DFT results

## Ni2Cu3Al2In3 [Cm]
DFT (r2SCAN) results
calculated density: 7.676 g/cm³
nearest-neighbor distance averaged over all atoms: 2.493 angstrom
a-axis length: 12.32 angstrom
unit-cell edge length b: 4.209 angstrom
c-axis lattice parameter: 7.069 angstrom
lattice angle β of the conventional cell: 123.5 degrees